Simulation summary

With r²SCAN, we obtain for KScS2 (P-3m1) a CBM effective mass of 0.85 m0. With GGA-PBEsol, we obtain for Rb2LaYO4 (P2/m, no. 10) a volume of 18.0 Å³/atom. With r2SCAN0, we obtain for NaY2AgSe4 (P2/m, no. 10) (-1% uniaxial strain along [010]) a theoretical VBM–CBM gap of 3.44 eV. With r2SCAN+D3(BJ), we obtain for As4O2SeS3 (P1, no. 1) a CBM effective mass of 0.34 m0.